Computed values

Task: estimate the PBE+D3(BJ) result for a 2D form of monoclinic FeNbSe₄ (iron niobium selenide) [Cm, no. 8] (5 monolayers) (remark: doubtful).
Answer: cleavage energy 0.54 J/m2

Task: estimate the PET-OMAD-S+D3(BJ) (machine-learned potential) result for a 2D form of monoclinic Bi₂InSb₃Te₉ [Cm, no. 8] (layer count 1).
Answer: cleavage energy 0.75 J/m2

Q: What does PET-OMAD-S+D3(BJ) (machine-learned potential) give for a 2D form of monoclinic BiSbSe₃ [C2/m, no. 12] (2 monolayers)?
A: The cleavage energy is 0.69 J/m2.

Task: estimate the PBE+D3(BJ) result for a 2D form of hexagonal ordered GaTe₀.₅Se₀.₅ [P6₃mc, no. 186] (3 monolayers).
Answer: cleavage energy 0.32 J/m2

Task: estimate the MACE-MPA-0+D3(BJ) (machine-learned potential) result for a 2D form of rhombohedral ordered InSe₀.₅S₀.₅ [R3m, no. 160] (2 monolayers).
Answer: cleavage energy 0.28 J/m2

Task: estimate the PET-MAD-S 1.6+D3(BJ) (machine-learned potential) result for a 2D form of rhombohedral BiSbSeTe₂ [R3m, no. 160] (2 monolayers).
Answer: cleavage energy 0.35 J/m2

Task: estimate the PET-OMAD-S+D3(BJ) (machine-learned potential) result for a sheet of W2Mo2S7Se [Pm] (2 layers).
Answer: cleavage energy 0.92 J/m2

Task: estimate the PET-OMat-S+D3(BJ) (machine-learned potential) result for a 2D form of hexagonal Cu₂Bi₂Al₂S₃Cl₈ [P6₃/m, no. 176] (layer count 1).
Answer: cleavage energy 0.24 J/m2

Q: What does r2SCAN+rVV10 give for a 2D form of trigonal SiSSe [P3m1, no. 156] (3 monolayers)?
A: The cleavage energy is 0.31 J/m2.

Task: estimate the SevenNet-l3i5+D3(BJ) (machine-learned potential) result for a sheet of AgSO3F [C2/m] (2 layers).
Answer: cleavage energy 0.35 J/m2

Q: What does r2SCAN+D3(BJ) give for a 2D form of monoclinic ordered AlTe₀.₂₅Se₀.₃₇₅S₀.₃₇₅ [Cm, no. 8] (layer count 1)?
A: The cleavage energy is 0.24 J/m2.

Q: What does PBE+D3(BJ) give for a 2D form of monoclinic SbNbSe₄ [P2/m, no. 10] (2 monolayers)?
A: The cleavage energy is 0.46 J/m2.